When Ho₅Mg₃P₄S₃ in No. 160 is calculated with a learned potential, on a structure that the potential relaxed and DFT didn't, the volume by a learned potential, on a structure that it relaxed and DFT didn't is 20.31 Å³ per atom, the formation energy by a learned potential, on a structure that it relaxed and DFT didn't is -1.660 eV per atom and the energy above rivals by a learned potential, on a structure that it relaxed and DFT didn't is 102 meV per atom. We ran a learned potential, on a structure that the potential relaxed and DFT didn't on Li₆NiSi₃Zn₂ in No. 44 and found that its volume by a learned potential, on a structure that it relaxed and DFT didn't is 12.78 Å³ per atom, its formation energy by a learned potential, on a structure that it relaxed and DFT didn't is -0.301 eV per atom and its energy above rivals by a learned potential, on a structure that it relaxed and DFT didn't is 17 meV per atom. We ran a learned potential, on a structure that the potential relaxed and DFT didn't on La₄O₅Te in No. 119 and found that its volume by a learned potential, on a structure that it relaxed and DFT didn't is 20.14 Å³ per atom, its formation energy by a learned potential, on a structure that it relaxed and DFT didn't is -3.464 eV per atom and its energy above rivals by a learned potential, on a structure that it relaxed and DFT didn't is 75 meV per atom. We ran a learned potential, on a structure that the potential relaxed and DFT didn't on Cu₂GePd in No. 55 and found that its volume by a learned potential, on a structure that it relaxed and DFT didn't is 13.90 Å³ per atom, its formation energy by a learned potential, on a structure that it relaxed and DFT didn't is -0.081 eV per atom and its energy above rivals by a learned potential, on a structure that it relaxed and DFT didn't is 171 meV per atom.